With ωB97X-D3(BJ), we obtain for gaseous ScCl3(thf)⁻ (doublet, anion of: trichloro(tetrahydrofuran)scandium) a shortest Sc–Cl bond length (central atom to ligand) of 2.420 Å, a center-to-ligand d_max(Sc–Cl) of 2.476 Å, a scandium–oxygen distance of 2.318 Å, a smallest ∠(Cl–Sc–Cl) of 110 °, a largest Cl–Sc–Cl bond angle of 130 ° and a minimum Cl-Sc-O angle of 83 °.